Within PET-OMat-S (machine-learned potential), the potassium scandium chloride K3ScCl6 (space group No. 148) is found to have an enthalpy of formation of -2.23 eV atom⁻¹.